| Compound | Symmetry | Functional | Remark | E_form [eV/atom] |
|---|---|---|---|---|
| Ti₂In | P6₃/mmc | PBEsol | - | -0.2 |
| molybdenum monophosphide | I4₁md | PET-MAD-S 1.6 (machine-learned potential) | - | -0.7 |
| TaNb₂Ge₂ | P4/mbm | PET-OMAD-S (machine-learned potential) | - | -0.5 |
| CoVO₄ | C2/m | r²SCAN+rVV10 | doubtful: it includes the strain energy of another functional's geometry | -2.0 |
| InGaNAs | Pmc2₁ | N12 | doubtful: it includes the strain energy of another functional's geometry | -0.1 |
| YZn₂Al₂ | I4/mmm | HSE06 | - | -0.4 |
| Ba6Mg6AsP5H6 | P31m | PBEsol | - | -0.8 |
| V₃FeMn₂Ge₂N₂ | Fmm2 | r2SCAN | doubtful: it includes the strain energy of another functional's geometry | -0.5 |
| ordered Cd₀.₅Zn₀.₅GeAs₂ | I4̄ | SCAN | doubtful: it includes the strain energy of another functional's geometry | -0.1 |
| TaSe₄ | P4/mcc | r2SCAN | - | -0.6 |
| Au₃Cu₈ | C2/m | r2SCAN | - | 0.0 |
| ordered Sc₀.₆In₀.₂Ga₀.₂N | Imm2 | r²SCAN+rVV10 | - | -1.4 |
| ordered LiMg₀.₂₅Zn₀.₂₅Cd₀.₅As | I4̄2m | rVV10 | doubtful: it includes the strain energy of another functional's geometry | -0.5 |
| RuCu₃Ni₅ | Imm2 | r2SCAN | - | 0.1 |
| Rh₃GeBi₂ | Cmc2₁ | LDA | doubtful: it includes the strain energy of another functional's geometry | -0.3 |
| BaMg | P4/mmm | rMS-RPBEl | - | 0.0 |